First-principles data

PBEsol on HSE06 geometries predicts that As on Si's site next to Mg on Si's site in 4H-SiC (P63mc) (4H polytype, charge +1, spin 1, on the hexagonal site of Si and the quasi-cubic site of Si, about Cs symmetry, nucleus: Si with 4 C at 1.86 to 1.90 Å, 1.86 Å from the atom with the most spin) (remark: the isotropic part lacks core polarization) has a ²⁹Si isotropic hyperfine coupling constant of 8.85 MHz and an anisotropic HF interaction constant b for ²⁹Si (defined by A∥ = a + 2b) of -0.06 MHz.